First-principles data

crystal & space group & system & functional & remark & result \\
\hline
Zn-site W with added H close to the a-HfO2/a-InGaZn4O7 interface & - & 0.3 angstroms inside the HfO2 (amorphous) from interface 1 & HSE06 & one site in one model & total spin moment in charge state +2 1 Bohr magnetons; largest atomic Hirshfeld spin population, on W, charge state +2 0.69 Bohr magnetons \\
adsorbed AlCl3 on the Al/Sc-terminated (111) surface of Al3Sc at a cyclopentadienyl precoverage of 3.0 nm⁻² & - & lateral cell area: 2.03 nm² & RPBE//rev-vdW-DF2 & the same calculation in rev-vdW-DF2 missed its lab check on clean surfaces; the surface itself rearranges; may include a further rebuilding of the surface; the clean surface's cell may differ in width & ΔΔE_ads vs. clean surface (positive = weaker binding) 0.77 eV \\
tetrakis(dimethylamino)hafnium (TDMAH) on clean gold (111) & - & non-dissociative adsorption, θ = 0.86 nm⁻² & rev-vdW-DF2 & the same calculation in r2SCAN+rVV10 missed its lab check; the real surface's reconstruction is left out & ΔE_ads (negative means binding) -1.55 eV \\
amorphous 2:1:2 indium-gallium-zinc oxide & - & O atom (bonded to 2 In, 1 Ga and 1 Zn; 3.23 Å from the defect) at an O vacancy with one H 3.2 Å away (charge -1; as H on metal; the missing O was bonded to 1 In, 1 Ga and 2 Zn; the metals nearest to the vacant site are Ga at 1.5 Å, In at 1.9 Å, Zn at 2.2 Å, In at 3.0 Å and In at 3.6 Å) & HSE06 on r2SCAN geometries & such values missed their lab check; a learned potential made the glass; metals trap two of the electrons, and in HSE06 such forms are almost never as stable as charge +1 & ¹⁷O quadrupole coupling constant (C_Q) 3.36 MHz \\
InAl3P4 & P-43m, No. 215 & point defect S(P), alloy with an ordered atomic arrangement & HSE06 & this method missed its lab check & upper limit of the stable charge-state range 1 e; lowest stable defect charge state 0.00 e \\
antipolar Pbca HfO2 (001) slab in vacuum (2 cation layers) & - & indices defined for lattice constants 10.0, 5.2, 5.0 Å, nothing adsorbed & r2SCAN+rVV10 & not checked against measurements; the film left that phase as it relaxed, and what it became depends on the search & mean surface M–(μ_4-O) bond distance 2.18 angstrom; mean Bader charge of 4-coordinate oxygen at the surface -1.36 e \\
diffusion of the interstitial O along the coincidence interface of tetragonal WSi2(110) with N-terminated TiN(111) & - & matched at 4:9 surface cells, rotated by 0.2°, TiN strained by 1.2% and 0.4% & PBEsol & the same calculation in r2SCAN missed its lab check; an idealized interface; some host atoms leave their sites in the lowest form & defect formation energy at the boundary minus that of the same defect in bulk WSi2 -3.83 eV \\
surface reaction CH3OH_ads → CH3O_ads + H_ads on Ru(0001) with 5.9 × 10¹⁴ cm⁻² of preadsorbed O & - & lateral cell area: 1.02 nm² & r2SCAN+rVV10//rev-vdW-DF2 & the same calculation in rev-vdW-DF2 missed its lab check on clean surfaces' barriers & ETS − EIS, with the adsorbed reactant as initial state 1.12 eV; Ea of the reverse step, with the products adsorbed apart as the reference 0.97 eV; transition-state destabilization relative to the clean surface, both energies referenced to the gas (positive = less stable) 0.02 eV \\